{"compound": "rutile SnO2", "space_group": "P42/mnm", "system": "interstitial Cl", "method": "DFT-HSE06", "remark": "a lower state may be missing; the host's gap may be too narrow; this method missed its lab check", "transition level above valence band (+3/+1) [eV]": 0.88, "transition level below conduction band (+3/+1) [eV]": 1.99, "transition level above valence band (+1/-1) [eV]": 2.50, "transition level below conduction band (+1/-1) [eV]": 0.37}
{"compound": "theta-Al2O3", "space_group": "C2/m", "system": "point defect H_i, charge 0, spin 1/2, about Cs symmetry, nucleus: Al with 4 O at 1.76 to 1.82 Å and 1 H at 1.98 Å, 1.98 Å from the atom with the most spin, mean of 2 alike", "method": "DFT-HSE06", "remark": "this charge is never the stable one", "quadrupole coupling eQVzz/h of ²⁷Al [MHz]": 4.47, "field-gradient asymmetry η": 0.36, "net spin on the atom (in its Voronoi cell) [electrons]": 0.026, "net p spin on the atom (in its PAW sphere) [electrons]": 0.010, "net d spin on the atom (in its PAW sphere) [electrons]": 0.012}
{"compound": "Σ29 (730)[001] symmetric tilt grain boundary in bcc Mo", "method": "LAK + Landauer transport", "remark": "the same calculation in r2SCAN missed its lab check", "specific resistance [fΩ m²]": 1.17, "mean electron reflection probability [%]": 58.0, "Landauer conductance per area [×10¹⁵ S/m²]": 0.4938}
{"compound": "regular Si-Si bond with added 2 F near the interface of SiO2 on Si(001)", "system": "0.2 Å deep in a-SiO2, measured from interface 2", "method": "DFT-r2SCAN", "remark": "one site in one model; not checked against measurements", "passivation reaction energy (negative if exothermic) exchanging atoms with F2 molecules (Fermi level at mid-gap of Si) [eV]": -7.69, "passivation reaction energy (negative if exothermic) from 2 HF, releasing H2 (Fermi level at mid-gap of Si) [eV]": -2.06}
{"compound": "amorphous mixed oxide of indium, gallium and zinc in the atomic proportions 1:1:2", "system": "Ga atom (bonded to 4 O at 1.85 to 1.89 Å), pristine, quenched model 4", "method": "DFT-r2SCAN", "remark": "such values missed their lab check; a learned potential made the glass", "quadrupole coupling C_Q of ⁷¹Ga [MHz]": 7.5, "field-gradient asymmetry η": 0.50}
{"compound": "amorphous InGaZnO4", "system": "Ga atom (neighbours O at 1.83, 1.87, 1.88 and 1.88 Å; nearest metal Ga at 2.92 Å; 4.43 Å from the defect) at an O vacancy (charge +1; the missing O was bonded to 2 In and 1 Zn; nearest metals In at 1.9 Å, In at 1.9 Å, Zn at 2.9 Å, Zn at 3.4 Å and Ga at 3.6 Å)", "method": "LAK on r2SCAN geometries", "remark": "not checked against measurements; a learned potential made the glass; the isotropic part lacks core polarization; this form is never the stable one in HSE06", "isotropic ⁶⁹Ga hyperfine coupling [MHz]": 20.3, "principal ⁶⁹Ga hyperfine value (smallest in size) [MHz]": 17.4, "principal ⁶⁹Ga hyperfine value (middle in size) [MHz]": 18.0, "principal ⁶⁹Ga hyperfine value (largest in size) [MHz]": 25.5}
{"compound": "Ru-Al compound RuAl6", "space_group": "Cmcm", "method": "rev-vdW-DF2", "remark": "not checked against measurements; has imaginary modes", "harmonic free energy of formation at 200 °C [eV/atom]": -0.310, "harmonic free energy of formation at 300 °C [eV/atom]": -0.308, "harmonic free energy of formation at 400 °C [eV/atom]": -0.307}
{"compound": "gas-phase dissociation GaMe2(OH2) → GaMe2 + H2O", "method": "r2SCAN-D4//ωB97X-D3(BJ)", "remark": "not checked against measurements", "bond dissociation energy at 0 K [eV]": 0.33}
{"compound": "cleavage of the As(CF3)–CF3 bond in gas-phase As(CF3)2", "method": "ωB97M-V//ωB97X-D3(BJ)", "remark": "not checked against measurements", "bond dissociation energy at 0 K [eV]": 2.53}
{"compound": "SiH3N(CH3)2(ads) → SiH2N(CH3)2(ads) + H(ads) on NiSi(111) with mixed Ni/Si termination", "method": "r2SCAN+rVV10//rev-vdW-DF2", "remark": "the same calculation in rev-vdW-DF2 missed its lab check; the saddle has no imaginary mode on a rigid slab; it probably has a faster way to split; the saddle is mainly another motion than the bond's breaking", "activation barrier from the adsorbed reactant [eV]": 0.06, "energy of the transition state relative to the gas-phase reactant [eV]": -1.33}
{"compound": "single La adatom on the Si-terminated surface of the ThSi2-type LaSi2(101) slab", "system": "bulk-truncated surface", "method": "DFT-r2SCAN", "remark": "not checked against measurements; its lowest form is Si vacancy plus Si adatom plus La adatom; a lower path may exist; a lower form of the defect may exist; another, rearranged cut of this plane is lower; this ideal face wouldn't be stable in equilibrium", "Vineyard attempt frequency (across [010]) [THz]": 21, "magnitude of the saddle's imaginary frequency (across [010]) [THz]": 0.8}
{"compound": "Cu-Al compound CuAl2", "space_group": "I4/mcm", "system": "free-standing (100) slab, 1.7 nm thick,, [010] transport at 300 K, 17-atomic-layer slab with two Al-terminated surfaces, each cleaved 1.09 Å above the underlying Al layer", "method": "PBEsol on rescaled r2SCAN geometries", "remark": "not checked against measurements", "ballistic conductance per width [G₀/nm]": 18.1, "ballistic conductance per cross-sectional area [×10¹⁵ S/m²]": 0.822, "ratio to the bulk's ballistic conductance per area": 0.861, "ratio to the bulk's conductivity (at the same constant relaxation time)": 0.759}